DFT results

Q: What does CCSD(T)//ωB97X-D3(BJ) give for gaseous SbHCl (name: chlorohydridoantimony) (remark: not checked against measurements)?
A: The VIE is 8.45 eV, the AIE is 8.42 eV, the vertical electron affinity (VEA) is 1.50 eV, the adiabatic electron affinity E$_{ea}$ is 1.65 eV and the VDE (anion) is 1.70 eV.

Q: What does PBE0-D3(BJ)//ωB97X-D3(BJ) give for the gas-phase dissociative electron attachment e⁻ + SiF3(NHMe) → SiF2(NHMe)⁻ + F (remark: not checked against measurements)?
A: The thermodynamic energy threshold E$_{thr}$ at 0 K is 5.16 eV.

Task: estimate the HSE06 on r2SCAN geometries result for an O atom (bonded to 2 In and 2 Zn; 3.25 Å from the defect) at interstitial H (charge +1; as a hydroxyl; nearest metals Zn at 2.4 Å, In at 2.5 Å, Zn at 2.5 Å, In at 2.6 Å and In at 2.6 Å) in amorphous 4:2:3 indium-gallium-zinc oxide (remark: such values missed their lab check; a learned potential made the glass).
Answer: NQCC C_Q for ¹⁷O 3.00 MHz

Q: What does optB88-vdW//rev-vdW-DF2 give for MoOI$_4$(ads) → MoOI$_3$(ads) + I(ads) on hexagonal MoSi$_2$(10$\bar{1}$1) (Si termination) (remark: the same calculation in rev-vdW-DF2 missed its lab check; the saddle has no imaginary mode on a rigid slab; the saddle is mainly another motion than the bond's breaking; further bonds break past the saddle)?
A: The forward barrier E$_a$,fwd, referenced to the adsorbed reactant is 0.17 eV and the transition-state energy relative to the gas-phase reactant is -3.65 eV.